Relaxed structures from a DFT study of interstitial Cu near the interface of amorphous SiO2 on amorphous InGaZnO4

They can include metastable forms and reference structures, such as a clean host or a free molecule. Learned potentials proposed many of the starting structures, and made any amorphous part.

A periodic cell (CuGa20In20O150Si35Zn20, charge +2, net moment 1 μB), relaxed in r2SCAN:
246
Lattice="11 0 0 0 11 0 0 0 26.3236" pbc="T T T"
Si 9.368 10.053 0.107
O 4.755 10.238 0.069
O 7.668 9.872 0.203
O 6.701 1.826 0.391
Cu 0.769 4.187 0.351
O 9.774 0.534 0.463
O 4.603 3.677 0.515
O 1.951 2.571 0.576
O 1.581 7.536 0.573
Ga 6.315 0.078 0.732
Zn 8.803 2.104 0.657
In 5.385 5.756 0.846
O 2.095 10.449 0.819
O 9.406 6.098 0.965
O 6.454 7.527 1.14
O 10.04 9.01 1.194
Zn 0.225 6.37 1.417
In 8.413 7.723 1.75
Ga 1.129 8.894 1.881
Zn 3.236 3.813 1.996
In 1.891 1.048 2.216
O 8.999 3.252 2.192
O 0.999 4.634 2.164
O 6.124 10.754 2.504
O 4.365 5.396 2.649
Zn 4.706 9.365 2.736
O 2.835 8.515 2.834
Ga 10.611 3.575 2.975
O 5.974 2.847 3.146
O 0.193 7.42 3.093
O 0.808 10.269 3.16
O 0.384 1.974 3.305
O 3.564 10.977 3.291
O 3.068 2.534 3.408
Zn 7.839 2.487 3.524
O 8.2 8.547 3.631
Zn 3.716 7.002 3.744
Ga 5.616 4.531 3.805
O 7.068 5.634 3.949
Zn 7.457 10.287 3.917
In 5.099 1.181 4.037
Ga 2.335 9.907 4.193
O 8.584 0.836 4.26
Zn 0.758 5.885 4.324
O 5.199 8.203 4.291
O 10.364 4.511 4.567
In 10.663 0.605 4.714
In 10.002 8.177 4.695
O 2.528 6.123 4.947
Zn 6.885 7.407 4.918
Ga 2.6 2.228 5.199
O 6.195 10.864 5.306
O 1.797 0.567 5.392
O 7.312 3.119 5.549
O 4.809 4.566 5.452
In 8.377 4.94 5.478
O 2.736 9.025 5.714
O 10.629 9.795 5.733
O 8.68 6.977 5.825
O 4.301 1.896 5.902
Zn 5.067 9.29 6.018
O 0.274 6.994 6.052
O 1.897 3.593 6.254
Ga 3.229 4.99 6.331
In 7.962 1.238 6.404
O 10.139 1.838 6.362
Zn 10.906 3.616 6.496
Ga 1.97 7.56 6.547
Ga 5.665 3.494 6.745
O 6.279 7.93 6.97
O 9.486 4.788 7.31
In 2.05 10.493 7.282
O 3.087 6.414 7.465
Ga 10.056 6.637 7.483
O 8.243 10.485 7.457
O 6.165 1.829 7.627
O 6.659 4.903 7.618
Zn 10.105 9.79 7.623
O 4.279 10.147 7.605
Ga 4.54 0.965 7.7
O 4.035 3.91 7.903
Ga 7.567 8.838 7.925
O 1.58 8.614 8.149
O 2.77 1.292 8.169
O 9.267 8.109 8.28
Zn 10.36 1.618 8.427
Zn 5.696 6.628 8.397
O 8.508 2.229 8.485
Ga 2.418 3.05 8.471
O 0.356 10.981 8.469
O 0.564 3.264 8.711
Ga 7.969 4.033 8.651
O 0.417 6.143 8.732
Ga 6.827 1.483 9.45
In 2.304 6.983 9.419
O 4.365 7.654 9.51
O 6.878 9.12 9.622
O 5.039 0.735 9.705
Ga 10.792 4.698 9.656
In 4.792 9.625 9.803
O 6.626 3.316 9.945
Zn 4.847 4.13 9.87
O 8.96 4.941 9.932
Zn 0.926 9.68 10.022
O 3.134 3.049 10.251
O 6.282 6.112 10.409
O 3.495 5.568 10.579
O 2.846 10.136 10.743
O 10.304 10.383 10.843
O 7.662 0.718 10.896
In 3.132 1.141 10.992
In 8.372 9.642 10.969
O 1.382 8.026 11.08
Ga 7.932 5.882 11.218
O 0.548 5.002 11.311
Ga 4.783 6.752 11.326
O 9.777 2.552 11.4
Zn 2.371 4.29 11.538
O 8.949 7.349 11.663
Ga 10.57 0.93 11.844
In 7.757 2.673 11.854
O 1.27 1.634 11.961
O 4.773 8.531 12.04
O 5.708 2.544 12.385
In 0.142 6.936 12.354
Zn 10.584 3.865 12.605
O 7.602 4.673 12.574
In 2.698 8.955 12.749
O 7.579 9.497 12.889
O 3.599 1.125 13.062
O 4.566 5.745 13.071
O 9.913 0.082 13.41
O 2.188 6.887 13.385
Si 5.098 1.54 13.548
O 2.452 4.187 13.46
O 10.208 5.526 13.616
Zn 8.512 7.902 13.584
Ga 5.752 9.204 13.554
O 5.923 0.151 13.679
O 10.41 8.42 13.688
O 1.361 10.204 13.746
Zn 7.904 0.216 13.81
In 5.964 4.274 13.89
Si 3.113 5.643 13.899
In 1.884 2.047 13.992
O 8.206 2.127 14.011
O 10.845 2.709 14.132
Si 10.83 9.916 14.145
O 6.612 7.735 14.395
O 4.064 9.227 14.512
O 5.094 2.575 14.772
Si 9.458 2.577 14.976
Si 9.753 5.481 15.171
O 8.645 6.676 15.398
O 9.082 4.058 15.525
O 3.433 5.651 15.483
O 6.367 5.291 15.559
Si 6.99 6.737 15.633
O 10.356 10.052 15.704
O 2.135 2.033 15.96
O 0.05 5.714 16.084
Si 4.03 9.693 16.088
O 9.709 1.571 16.209
O 5.357 10.597 16.277
O 7.877 10.79 16.435
O 2.716 10.519 16.508
Si 9.485 0.03 16.649
Si 3.582 5.111 17.012
O 6.636 7.415 17.05
Si 2.45 1.009 17.138
O 4.384 3.731 17.066
O 4.199 8.453 17.095
Si 6.494 0.184 17.241
O 6.289 1.782 17.404
O 2.075 4.946 17.609
Si 0.573 5.544 17.593
Si 5.239 7.496 17.877
O 3.763 1.409 18.02
Si 4.939 2.519 17.953
O 4.441 6.103 17.972
O 1.223 0.969 18.189
O 0.589 7.041 18.217
O 9.886 10.789 18.185
O 10.55 4.607 18.443
O 6.464 10.516 18.718
Si 10.882 0.755 19.034
O 10.025 2.116 19.249
O 5.709 8.066 19.33
O 5.317 3.081 19.435
O 2.613 8.127 19.594
Si 10.282 3.632 19.703
Si 1.147 7.435 19.665
Si 5.867 9.591 19.894
O 3.065 4.058 20.382
O 0.151 8.467 20.411
O 4.355 9.972 20.361
O 0.256 0.103 20.46
O 1.29 6.086 20.538
O 0.584 3.573 20.649
O 9.043 4.176 20.639
Si 4.632 3.845 20.662
O 5.235 5.336 20.905
Si 3.323 8.84 20.869
Si 1.716 4.625 21.032
O 6.75 9.732 21.239
Si 0.587 9.765 21.287
O 2.154 9.6 21.694
O 4.038 7.668 21.765
O 4.804 2.978 22.028
Si 4.976 6.394 22.095
Si 8.721 3.942 22.199
O 7.38 3.098 22.429
O 6.452 6.897 22.505
O 1.842 4.739 22.638
O 10.783 9.809 22.671
O 6.048 0.815 22.798
Si 6.726 10.345 22.752
Si 6.005 2.409 22.938
O 9.996 3.21 22.885
O 8.88 7.997 22.901
O 8.561 5.349 23.083
O 8.29 10.565 23.158
Si 7.845 6.829 23.273
O 4.293 5.566 23.351
Si 9.425 9.451 23.415
O 6.001 9.377 23.812
Si 2.833 5.039 23.85
Si 10.446 3.143 24.423
O 5.728 2.823 24.492
O 0.687 2.107 24.623
O 2.876 3.62 24.684
O 2.237 6.267 24.757
O 7.577 6.864 24.891
O 9.761 9.424 24.995
O 3.016 0.869 25.142
O 10.91 4.6 25.07
O 2.804 9.039 25.091
Si 2.18 2.268 25.27
O 9.051 2.993 25.278
In 8.735 5.143 25.598
In 6.1 8.414 25.559
Si 2.704 7.508 25.686
Si 3.166 10.415 25.901
Si 5.932 3.134 26.056
O 4.269 7.18 26.079
O 6.865 4.478 26.299

A periodic cell (CuGa20In20O150Si35Zn20, charge +3), relaxed in r2SCAN:
246
Lattice="11 0 0 0 11 0 0 0 26.3236" pbc="T T T"
O 7.516 9.96 0.09
Si 9.17 9.963 0.05
O 4.703 10.371 0.092
O 9.601 0.523 0.198
O 6.714 1.908 0.399
O 4.651 3.779 0.529
O 1.485 7.569 0.494
Zn 8.729 2.201 0.647
Zn 0.439 5.801 0.616
O 2.002 10.764 0.586
Ga 6.246 0.182 0.731
O 2.272 2.574 0.755
In 5.36 5.807 0.878
O 9.525 6.055 0.96
O 6.563 7.496 1.15
O 9.837 9.076 1.238
In 8.536 7.509 1.944
Zn 2.989 3.96 2.049
Ga 0.88 8.609 2.009
O 9.035 3.205 2.227
O 1.047 4.753 2.227
In 2.037 1.09 2.292
O 6.118 10.774 2.493
O 4.322 5.404 2.676
Zn 4.722 9.336 2.717
O 2.725 8.443 2.805
Ga 10.686 3.609 2.883
O 10.918 7.426 3.122
O 0.798 10.235 3.064
O 6.014 2.835 3.169
O 0.421 1.977 3.255
O 3.572 10.913 3.281
O 3.152 2.567 3.495
Zn 7.868 2.485 3.554
Zn 3.677 6.984 3.748
O 8.139 8.505 3.725
Ga 5.585 4.514 3.783
O 7.051 5.627 3.934
Zn 7.446 10.273 3.891
In 5.085 1.191 4.033
Zn 0.78 5.877 4.001
Ga 2.293 9.829 4.123
O 8.59 0.807 4.268
O 5.144 8.199 4.279
O 10.367 4.484 4.54
In 10.679 0.606 4.659
In 9.939 8.166 4.829
O 2.443 6.129 4.942
Zn 6.83 7.376 4.941
Ga 2.618 2.223 5.243
O 6.186 10.862 5.291
O 1.797 0.566 5.362
In 8.406 4.92 5.429
O 4.798 4.571 5.451
O 7.32 3.113 5.582
O 2.679 9.011 5.691
O 10.648 9.826 5.749
O 4.318 1.883 5.942
O 8.615 6.934 5.916
Zn 5.05 9.298 5.994
O 0.216 6.979 6.094
O 10.154 1.83 6.344
O 1.901 3.57 6.313
Ga 3.204 4.994 6.303
In 7.951 1.212 6.393
Zn 10.899 3.64 6.38
Ga 1.92 7.523 6.496
Ga 5.656 3.483 6.742
O 6.24 7.926 6.958
In 2.042 10.483 7.237
O 9.477 4.743 7.319
O 3.068 6.419 7.439
Ga 10.026 6.606 7.515
O 8.222 10.462 7.455
O 6.177 1.81 7.645
Zn 10.085 9.796 7.624
O 4.266 10.133 7.589
Ga 4.548 0.948 7.705
O 6.629 4.884 7.653
O 4.038 3.914 7.91
Ga 7.551 8.806 7.91
O 2.773 1.267 8.196
O 1.572 8.624 8.162
O 9.258 8.112 8.31
Zn 10.39 1.646 8.368
Zn 5.658 6.587 8.356
O 8.527 2.198 8.491
Ga 2.423 3.043 8.456
O 0.351 10.984 8.47
Ga 7.987 4.013 8.619
O 0.579 3.234 8.763
O 0.394 6.132 8.766
Ga 6.851 1.45 9.449
In 2.295 6.961 9.39
O 4.362 7.623 9.495
O 6.873 9.091 9.616
O 5.067 0.694 9.716
Ga 10.786 4.666 9.662
Zn 4.872 4.123 9.845
In 4.784 9.593 9.775
O 8.951 4.913 9.941
O 6.654 3.279 9.953
Zn 0.934 9.635 9.953
O 3.164 3.038 10.248
O 6.25 6.059 10.415
O 3.46 5.565 10.574
O 2.836 10.114 10.725
O 10.331 10.34 10.819
O 7.711 0.689 10.915
In 8.405 9.551 10.928
In 3.138 1.121 10.951
O 1.362 8.021 11.065
Ga 7.91 5.863 11.203
O 0.532 4.978 11.329
Ga 4.76 6.732 11.315
O 9.794 2.537 11.403
Zn 2.368 4.265 11.522
O 8.923 7.338 11.659
Ga 10.591 0.904 11.805
In 7.77 2.7 11.832
O 1.28 1.617 11.95
O 4.763 8.513 12.027
O 5.729 2.517 12.373
In 0.148 6.915 12.353
Zn 10.598 3.851 12.622
O 7.607 4.676 12.59
In 2.688 8.956 12.721
O 7.578 9.474 12.864
O 3.606 1.091 13.035
O 4.55 5.728 13.065
O 9.893 0.054 13.357
O 2.177 6.883 13.364
Si 5.099 1.52 13.526
O 2.432 4.177 13.451
Ga 5.729 9.188 13.54
O 10.231 5.511 13.635
Zn 8.499 7.882 13.592
O 5.938 0.131 13.659
Zn 7.908 0.217 13.696
O 10.388 8.406 13.668
O 1.337 10.196 13.721
In 5.945 4.263 13.877
Si 3.094 5.634 13.891
In 1.9 2.033 13.979
O 8.2 2.102 13.998
O 10.837 2.677 14.123
Si 10.81 9.902 14.127
O 6.61 7.72 14.363
O 4.053 9.233 14.493
O 5.068 2.561 14.743
Si 9.448 2.557 14.973
Si 9.746 5.465 15.184
O 8.629 6.663 15.375
O 9.06 4.04 15.503
O 6.348 5.288 15.544
O 3.404 5.662 15.474
Si 6.974 6.731 15.625
O 10.333 10.051 15.676
O 2.111 2.042 15.956
O 0.008 5.697 16.137
Si 4.022 9.702 16.074
O 9.705 1.562 16.206
O 5.358 10.59 16.259
O 7.872 10.78 16.437
O 2.714 10.542 16.479
Si 9.474 0.02 16.646
O 4.378 3.749 17.031
Si 3.564 5.125 17.006
O 6.613 7.427 17.024
Si 2.45 1.019 17.139
O 4.173 8.457 17.072
Si 6.49 0.196 17.224
O 6.286 1.797 17.343
O 2.066 4.949 17.616
Si 0.557 5.533 17.642
Si 4.952 2.544 17.919
Si 5.22 7.516 17.868
O 3.772 1.434 17.996
O 4.429 6.117 17.959
O 1.234 0.962 18.196
O 9.899 10.776 18.171
O 0.561 7.031 18.264
O 10.562 4.58 18.505
O 6.455 10.561 18.713
Si 10.891 0.728 19.041
O 10.052 2.091 19.288
O 5.697 8.11 19.304
O 5.367 3.117 19.381
O 2.588 8.172 19.589
Si 1.16 7.41 19.703
Si 10.334 3.597 19.769
Si 5.845 9.634 19.883
O 4.327 10.025 20.316
O 0.252 0.039 20.449
O 3.126 3.952 20.442
O 1.401 6.036 20.506
O 0.163 8.392 20.52
Si 4.717 3.865 20.64
O 0.654 3.53 20.684
O 9.137 4.126 20.759
O 5.21 5.402 20.822
Si 3.319 8.886 20.853
Si 1.791 4.583 21.059
O 6.706 9.77 21.242
Si 0.591 9.738 21.327
O 4.069 7.728 21.726
O 2.163 9.62 21.72
O 5.047 3.051 21.998
Si 5.007 6.451 22.029
Si 8.875 3.918 22.335
O 6.508 6.926 22.378
O 7.622 2.951 22.595
O 1.911 4.771 22.66
O 10.791 9.84 22.72
O 8.931 7.962 22.82
Si 6.688 10.334 22.776
O 6.056 0.82 22.881
Si 6.141 2.417 22.985
O 10.226 3.385 23.07
O 8.548 5.344 23.136
Si 7.851 6.841 23.215
O 8.263 10.508 23.175
O 4.361 5.65 23.319
Si 9.412 9.407 23.39
Si 2.888 5.196 23.848
O 5.94 9.353 23.808
O 5.781 2.9 24.501
Si 10.614 3.427 24.639
O 2.302 6.491 24.649
O 2.928 3.859 24.797
O 7.546 6.943 24.821
O 3.139 1.084 25.029
O 0.782 2.285 24.979
O 9.696 9.313 24.993
O 2.808 9.197 25.07
O 10.986 4.9 25.216
O 9.193 3.156 25.393
Si 2.384 2.496 25.458
In 8.712 5.279 25.586
In 6.114 8.423 25.583
Si 2.699 7.671 25.682
Si 3.205 10.616 25.785
Si 5.959 3.238 26.062
Cu 0.425 0.566 26.165
O 4.237 7.329 26.182
O 6.905 4.559 26.315

A periodic cell (CuGa20In20O150Si35Zn20, charge +3), relaxed in r2SCAN:
246
Lattice="11 0 0 0 11 0 0 0 26.3236" pbc="T T T"
Si 9.391 10.073 0.116
O 4.757 10.239 0.092
O 7.693 9.863 0.237
O 6.714 1.826 0.396
Cu 0.761 4.236 0.38
O 9.789 0.55 0.498
O 4.615 3.672 0.529
O 1.964 2.587 0.611
O 1.576 7.544 0.566
Ga 6.33 0.077 0.736
Zn 8.809 2.119 0.657
In 5.379 5.757 0.836
O 2.095 10.451 0.829
O 9.38 6.126 0.969
O 6.415 7.551 1.153
O 10.069 9.021 1.195
Zn 0.204 6.387 1.395
In 8.388 7.77 1.712
Ga 1.121 8.907 1.864
Zn 3.225 3.813 1.986
In 1.9 1.052 2.221
O 9.017 3.252 2.207
O 1.008 4.658 2.206
O 6.129 10.761 2.512
O 4.366 5.396 2.65
Zn 4.711 9.36 2.707
O 2.838 8.512 2.83
Ga 10.628 3.575 2.984
O 0.205 7.421 3.088
O 5.993 2.845 3.161
O 0.812 10.269 3.172
O 0.422 1.99 3.348
O 3.568 10.972 3.301
O 3.099 2.535 3.42
Zn 7.851 2.486 3.523
O 8.201 8.546 3.624
Zn 3.724 7.001 3.732
Ga 5.613 4.53 3.799
Zn 7.466 10.289 3.907
In 5.1 1.182 4.033
O 7.064 5.631 3.964
Ga 2.345 9.886 4.182
O 8.596 0.836 4.267
Zn 0.781 5.881 4.281
O 5.201 8.215 4.292
O 10.378 4.506 4.588
In 10.674 0.594 4.711
In 10.007 8.165 4.676
Zn 6.889 7.408 4.902
O 2.536 6.13 4.954
Ga 2.601 2.222 5.195
O 6.221 10.877 5.316
O 1.796 0.565 5.413
O 4.812 4.554 5.453
In 8.387 4.939 5.47
O 7.324 3.117 5.573
O 2.73 9.024 5.721
O 10.596 9.79 5.734
O 8.688 6.976 5.833
O 4.299 1.879 5.917
O 0.277 6.992 6.048
Zn 5.081 9.292 6.008
O 1.909 3.578 6.281
Ga 3.236 4.986 6.328
In 7.946 1.215 6.392
O 10.14 1.828 6.376
Zn 10.907 3.619 6.474
Ga 1.974 7.547 6.53
Ga 5.679 3.492 6.743
O 6.283 7.931 6.97
O 9.483 4.782 7.323
In 2.069 10.491 7.278
O 3.09 6.412 7.465
Ga 10.049 6.643 7.467
O 8.232 10.504 7.519
O 6.175 1.83 7.64
O 6.651 4.902 7.64
Zn 10.095 9.794 7.612
O 4.295 10.144 7.602
Ga 4.553 0.963 7.693
O 4.045 3.908 7.907
Ga 7.568 8.834 7.929
O 2.787 1.273 8.223
O 1.585 8.623 8.161
O 9.271 8.114 8.293
Zn 10.366 1.624 8.407
Zn 5.686 6.619 8.379
O 8.52 2.224 8.509
Ga 2.424 3.048 8.455
O 0.355 10.979 8.476
Ga 7.979 4.032 8.645
O 0.57 3.257 8.72
O 0.41 6.151 8.731
In 2.303 6.971 9.408
Ga 6.854 1.465 9.452
O 4.366 7.643 9.509
Ga 10.788 4.699 9.639
O 6.883 9.089 9.636
O 5.075 0.712 9.72
In 4.799 9.611 9.79
Zn 4.861 4.131 9.854
O 6.642 3.298 9.957
O 8.957 4.929 9.95
Zn 0.933 9.65 9.978
O 3.149 3.052 10.246
O 6.263 6.083 10.413
O 3.477 5.572 10.578
O 2.841 10.123 10.728
O 10.323 10.354 10.828
O 7.704 0.703 10.923
In 3.14 1.131 10.944
In 8.401 9.575 10.954
O 1.368 8.028 11.073
Ga 7.917 5.881 11.213
O 0.537 4.994 11.307
Ga 4.771 6.746 11.322
O 9.792 2.541 11.4
Zn 2.369 4.282 11.524
O 8.928 7.355 11.666
Ga 10.585 0.912 11.819
In 7.769 2.707 11.842
O 1.279 1.621 11.942
O 4.767 8.524 12.041
O 5.728 2.526 12.382
In 0.15 6.925 12.356
Zn 10.604 3.856 12.604
O 7.599 4.686 12.588
In 2.692 8.964 12.736
O 7.58 9.485 12.889
O 3.607 1.096 13.028
O 4.552 5.736 13.066
O 9.894 0.063 13.372
O 2.43 4.185 13.449
O 2.18 6.888 13.375
Si 5.095 1.525 13.531
O 10.217 5.514 13.612
Zn 8.504 7.89 13.602
Ga 5.731 9.193 13.558
O 5.933 0.138 13.672
Zn 7.904 0.226 13.728
O 10.395 8.412 13.676
O 1.339 10.207 13.731
In 5.942 4.268 13.881
Si 3.098 5.638 13.895
In 1.899 2.035 13.968
O 8.201 2.114 14.001
O 10.841 2.685 14.116
Si 10.811 9.909 14.138
O 6.608 7.716 14.37
O 4.053 9.232 14.511
O 5.06 2.568 14.749
Si 9.455 2.564 14.971
Si 9.753 5.47 15.168
O 8.636 6.666 15.374
O 9.074 4.047 15.505
O 3.422 5.647 15.475
O 6.36 5.281 15.55
Si 6.98 6.727 15.629
O 10.326 10.049 15.686
O 2.146 2.039 15.939
O 0.035 5.709 16.092
Si 4.02 9.7 16.093
O 9.706 1.562 16.2
O 5.348 10.602 16.272
O 7.864 10.788 16.447
O 2.703 10.53 16.499
Si 9.469 0.024 16.653
Si 3.57 5.111 17.01
O 6.618 7.42 17.03
Si 2.444 1.019 17.134
O 4.386 3.736 17.054
O 4.184 8.458 17.093
Si 6.482 0.188 17.247
O 6.279 1.788 17.393
O 2.065 4.936 17.601
Si 0.564 5.538 17.604
Si 5.227 7.502 17.878
O 3.754 1.423 18.012
Si 4.936 2.53 17.955
O 4.432 6.106 17.962
O 1.202 1.002 18.16
O 0.584 7.034 18.224
O 9.892 10.784 18.179
O 10.541 4.595 18.445
O 6.444 10.527 18.722
Si 10.876 0.761 19.032
O 10.009 2.112 19.254
O 5.71 8.07 19.321
O 5.314 3.093 19.432
O 2.605 8.111 19.604
Si 10.279 3.627 19.715
Si 1.136 7.426 19.678
Si 5.855 9.594 19.9
O 0.282 0.102 20.44
O 3.069 4.073 20.378
O 0.142 8.466 20.414
O 4.34 9.967 20.356
O 1.267 6.075 20.546
O 0.592 3.554 20.642
Si 4.635 3.858 20.666
O 9.051 4.182 20.656
O 5.242 5.348 20.905
Si 3.315 8.834 20.876
Si 1.713 4.616 21.037
O 6.738 9.734 21.245
Si 0.584 9.766 21.285
O 2.146 9.591 21.702
O 4.041 7.671 21.771
O 4.812 2.993 22.029
Si 4.979 6.398 22.101
Si 8.729 3.952 22.218
O 7.39 3.104 22.445
O 6.453 6.907 22.515
O 1.844 4.72 22.642
O 10.767 9.835 22.658
O 6.041 0.825 22.791
Si 6.715 10.355 22.755
Si 6.008 2.418 22.942
O 10.011 3.229 22.901
O 8.881 8.008 22.924
O 8.56 5.36 23.105
O 8.276 10.573 23.168
Si 7.843 6.841 23.287
O 4.293 5.568 23.352
Si 9.422 9.47 23.42
O 5.984 9.396 23.821
Si 2.831 5.048 23.852
Si 10.458 3.159 24.441
O 5.73 2.824 24.498
O 0.696 2.125 24.654
O 2.877 3.646 24.715
O 2.224 6.292 24.731
O 7.564 6.878 24.905
O 9.778 9.462 24.997
O 10.911 4.618 25.091
O 2.809 9.056 25.095
O 3.025 0.89 25.172
Si 2.188 2.291 25.3
O 9.056 3.004 25.285
In 8.735 5.154 25.599
In 6.071 8.414 25.553
Si 2.695 7.518 25.674
Si 3.17 10.427 25.911
Si 5.94 3.134 26.06
O 4.258 7.175 26.069
O 6.869 4.481 26.306

A periodic cell (CuGa20In20O150Si35Zn20, charge +4, net moment 1 μB), relaxed in r2SCAN:
246
Lattice="11 0 0 0 11 0 0 0 26.3236" pbc="T T T"
O 4.682 10.384 0.01
O 6.713 4.582 0.05
O 7.523 10.048 0.075
Si 9.178 10.119 0.069
O 9.588 0.653 0.423
O 6.545 1.935 0.432
O 4.427 3.747 0.512
O 1.409 7.577 0.528
Cu 0.237 1.527 0.635
Zn 0.338 5.804 0.592
Zn 8.504 2.29 0.667
O 1.98 2.452 0.682
O 2.022 10.681 0.73
Ga 6.182 0.177 0.768
In 5.224 5.864 0.885
O 9.407 6.132 0.895
O 9.789 9.127 1.236
O 6.361 7.673 1.28
Ga 0.576 8.679 1.828
In 8.409 7.517 1.926
Zn 2.953 3.903 1.989
O 1.034 4.702 2.139
O 8.989 3.294 2.222
In 2.216 0.903 2.417
O 6.202 10.651 2.514
O 3.324 8.217 2.639
Zn 5.198 8.903 2.607
O 0.252 1.71 2.702
O 4.406 5.288 2.703
Ga 10.71 3.523 2.805
O 10.98 7.359 3.051
O 0.986 9.991 3.108
O 6.012 2.687 3.193
O 3.683 10.844 3.42
O 2.987 2.593 3.462
Zn 7.899 2.444 3.553
O 8.203 8.45 3.729
Ga 5.676 4.397 3.782
Ga 2.61 9.403 3.844
O 7.137 5.527 3.92
Zn 0.886 5.813 3.924
Zn 3.913 6.827 3.878
Zn 7.614 10.242 3.888
In 5.229 1.001 4.127
O 8.695 0.804 4.209
O 10.532 4.321 4.503
O 5.335 8.084 4.464
In 10.755 0.57 4.614
In 10.048 8.101 4.775
O 2.512 6.073 4.93
Zn 6.971 7.259 5.072
Ga 2.707 2.251 5.26
O 1.717 0.725 5.367
O 4.862 4.513 5.445
In 8.56 4.805 5.352
O 6.417 10.79 5.372
O 7.385 3.061 5.572
O 2.638 8.987 5.601
O 10.518 9.825 5.713
O 4.38 1.814 5.918
O 8.735 6.821 5.852
O 0.291 6.935 6.059
Zn 5.226 9.243 6.076
O 10.172 1.788 6.327
Ga 3.29 4.985 6.334
In 8.024 1.153 6.405
O 1.987 3.573 6.374
Zn 10.992 3.566 6.45
Ga 1.979 7.504 6.479
Ga 5.741 3.468 6.758
O 6.389 7.894 7.075
In 2.089 10.487 7.114
O 9.545 4.692 7.292
O 3.162 6.44 7.424
Ga 10.088 6.559 7.473
O 4.307 10.109 7.545
O 6.226 1.794 7.643
Zn 10.131 9.772 7.612
Ga 4.602 0.918 7.73
O 6.681 4.854 7.689
O 8.268 10.519 7.674
O 4.109 3.891 7.908
Ga 7.642 8.819 8.044
O 1.631 8.633 8.115
O 2.821 1.237 8.191
O 9.345 8.072 8.268
Zn 10.418 1.604 8.377
Ga 2.469 3.024 8.425
Zn 5.755 6.579 8.428
O 0.416 10.962 8.429
O 8.575 2.197 8.519
Ga 8.044 3.999 8.632
O 0.474 6.09 8.716
O 0.613 3.2 8.751
Ga 6.93 1.424 9.438
In 2.341 6.963 9.368
O 4.4 7.632 9.512
Ga 10.839 4.653 9.646
O 5.118 0.673 9.71
O 6.927 9.052 9.733
Zn 4.91 4.113 9.83
In 4.833 9.588 9.821
O 9.002 4.95 9.91
Zn 0.967 9.63 9.902
O 6.68 3.243 10.001
O 3.191 3.033 10.23
O 6.287 6.057 10.428
O 3.503 5.557 10.557
O 2.861 10.106 10.729
O 10.365 10.364 10.774
In 3.107 1.114 10.899
O 7.717 0.699 10.963
O 1.38 8.031 11.028
In 8.434 9.6 11.043
Ga 7.967 5.891 11.182
O 0.568 4.993 11.312
Ga 4.781 6.742 11.309
O 9.818 2.569 11.386
Zn 2.403 4.267 11.509
O 8.961 7.362 11.673
Ga 10.592 0.925 11.778
O 1.284 1.627 11.92
In 7.803 2.684 11.856
O 4.783 8.518 12.042
In 0.166 6.934 12.331
O 5.727 2.626 12.513
Zn 10.622 3.88 12.61
O 7.67 4.689 12.562
In 2.698 8.971 12.734
O 3.603 1.118 13.003
O 7.599 9.466 12.963
O 4.561 5.749 13.06
O 9.901 0.056 13.315
O 2.192 6.891 13.344
O 2.448 4.178 13.438
Si 5.079 1.48 13.518
O 5.932 0.135 13.642
O 10.243 5.539 13.619
Zn 8.539 7.871 13.632
Ga 5.745 9.158 13.571
O 10.438 8.423 13.664
O 1.36 10.246 13.729
Zn 7.917 0.201 13.838
In 6.03 4.41 13.852
Si 3.097 5.636 13.883
In 1.857 2.004 13.953
O 8.202 2.11 13.996
O 10.835 2.697 14.111
Si 10.827 9.929 14.113
O 6.592 7.685 14.404
O 4.051 9.241 14.503
O 5.126 2.618 14.697
Si 9.447 2.585 14.962
Si 9.771 5.482 15.171
O 8.656 6.682 15.386
O 9.06 4.069 15.48
O 3.416 5.664 15.464
O 6.389 5.275 15.598
Si 7.001 6.732 15.672
O 10.307 10.087 15.652
O 2.228 2.005 15.897
O 0.045 5.685 16.108
Si 4.014 9.701 16.09
O 9.701 1.594 16.197
O 5.321 10.648 16.235
O 7.844 10.832 16.387
O 2.692 10.502 16.536
Si 9.455 0.054 16.631
O 4.363 3.726 16.995
Si 3.565 5.123 16.997
Si 2.436 1.011 17.134
O 6.656 7.412 17.08
O 4.231 8.459 17.076
Si 6.462 0.214 17.216
O 6.246 1.812 17.372
O 2.069 4.956 17.615
Si 0.561 5.552 17.628
O 4.445 6.102 17.95
Si 5.243 7.501 17.894
O 3.731 1.434 18.031
Si 4.904 2.548 17.95
O 1.162 1.029 18.124
O 0.567 7.066 18.206
O 9.848 10.821 18.163
O 10.538 4.632 18.495
O 6.436 10.53 18.677
Si 10.844 0.796 19.014
O 9.99 2.152 19.265
O 5.69 8.095 19.34
O 5.284 3.157 19.403
O 2.571 8.184 19.573
Si 1.12 7.464 19.659
Si 10.26 3.658 19.76
Si 5.834 9.635 19.882
O 4.317 10.024 20.32
O 0.231 0.121 20.42
O 3.032 4.035 20.426
O 0.117 8.475 20.427
O 1.291 6.096 20.493
O 0.562 3.582 20.701
Si 4.614 3.902 20.656
O 9.049 4.205 20.736
Si 3.277 8.907 20.846
O 5.152 5.419 20.87
Si 1.692 4.65 21.05
O 6.711 9.829 21.223
Si 0.545 9.796 21.274
O 2.113 9.663 21.679
O 3.98 7.742 21.754
O 4.878 3.065 22.015
Si 4.918 6.471 22.069
Si 8.747 4.013 22.308
O 6.408 6.972 22.43
O 7.459 3.091 22.56
O 1.801 4.842 22.651
O 10.733 9.866 22.658
Si 6.67 10.407 22.75
O 6.005 0.878 22.859
Si 6.019 2.474 22.976
O 8.833 8.053 22.954
O 10.072 3.425 23.052
O 8.455 5.43 23.168
O 8.234 10.619 23.174
Si 7.742 6.927 23.281
O 4.255 5.659 23.353
Si 9.38 9.52 23.413
O 5.936 9.4 23.763
Si 2.783 5.179 23.857
O 5.665 2.932 24.509
Si 10.43 3.434 24.62
O 2.775 3.776 24.73
O 2.196 6.418 24.747
O 7.393 6.983 24.895
O 2.975 1.016 25.013
O 0.564 2.267 24.987
O 9.732 9.529 25.008
O 2.723 9.172 25.088
O 10.818 4.884 25.235
Si 2.207 2.416 25.361
O 8.994 3.167 25.367
In 8.548 5.28 25.576
In 5.989 8.537 25.566
Si 2.617 7.659 25.702
Si 3.096 10.582 25.84
Si 5.77 3.247 26.076
O 4.187 7.322 26.117
